Calculated properties

Calculations on AlSn2Ge2 [I-4] with r2SCAN+rVV10 yield a shear modulus μ of 15 GPa and a Young's modulus E of 42 GPa.
With r2SCAN+DMFT at 600 K with no U on the anions and a fixed double counting, paramagnetic, at long wavelengths, we obtain for trichromium tetroxide [I4_1/amd] (double counting: fixed, bands: r2scan, kelvin: 600, wavelength: 633) a static electronic refractive index (DFT+DMFT) of 2.76.
With r2SCAN meta-GGA, we obtain for CaMgAl4C4 [P-3m1] an E_form of -0.27 eV per atom.
Calculations on the (0001) surface of ReOs3 [P63/mmc] with r2SCAN meta-GGA yield a work function φ of 5.13 eV.
Measurements on SiC (phase not stated) find a bulk modulus of 224 GPa. With r2SCAN meta-GGA, we obtain for carborundum [P-3m1] a B0 of 219 GPa.
With r2SCAN meta-GGA, we obtain for stillwellite-type LBGO [P3_1] a D_calc of 5.15 g cm⁻³, an energy relative to the most stable decomposition products of -5 meV/atom and an E_coh per atom of 6.30 eV per atom.
Calculations on GeSbSe [Pnna] with r2SCAN+rVV10 yield an E_form of -0.15 eV per atom.
With r2SCAN+rVV10, we obtain for LuNbO3 [Ima2] (spin polarization neglected) a calculated E_gap of 1.65 eV.
With Boltzmann equation in PET-OMat, on a structure that the potential relaxed and DFT didn't, we obtain for nickel(II) dichromate [P2_1] (temperature: 300) (remark: without scattering by spins) an orientationally averaged κph at T = 300 K from the BTE with MLIP force constants of 1.16 W m⁻¹ K⁻¹, a phonon thermal conductivity in the direction of highest conductivity at 300 K from Boltzmann transport calculations with an ML potential of 1.48 W m⁻¹ K⁻¹, a lattice thermal conductivity along the least conductive direction at 300 K (BTE, machine-learned potential) of 0.98 W m⁻¹ K⁻¹, a MLIP-based Boltzmann-transport lattice thermal conductivity anisotropy (highest/lowest direction) at 300 K of 1.50, a Tr(κL)/3 of the isotope-pure crystal at 300 K from the phonon Boltzmann equation with an ML interatomic potential of 1.16 W m⁻¹ K⁻¹ and an aa component of the lattice thermal conductivity tensor at 300 K (phonon Boltzmann equation, ML interatomic potential) of 1.35 W m⁻¹ K⁻¹.
With perturbation theory (r2SCAN), we obtain for alpha-arsenic(III) telluride [C2/m] (temperature: 300, bands: hse06, carriers: holes, doping: 19) an electronic contribution to the dielectric constant as entered in AMSET of 29.6.
With r2SCAN meta-GGA, we obtain for Ni2Al3Si [P-4m2] a calculated E_gap of 0.00 eV.
With DFT (PBEsol), we obtain for scandium monocarbide [Pmmn] a shear modulus μ of 101 GPa and a Young's modulus E of 249 GPa.
With r2SCAN+D3, we obtain for Sr2HgTaO6 (1 -1 2) [P-1] a work function φ of 5.96 eV.
With r2SCAN meta-GGA, we obtain for Y2AsSe [R-3m] an E_form of -1.98 eV per atom.
With r2SCAN meta-GGA, we obtain for CsWO3 [Pm-3m] an E_form of -1.99 eV per atom.
With Meep, on r2SCAN, we obtain for Re3CoOs [Pmma] (gap: HSE06, wavelength: 365, period: 100, width: 30, height: 150) a wire-grid PER at 365 nm of 45.0 dB and a TM transmittance of the wire-grid polarizer at 365 nm of 62 %.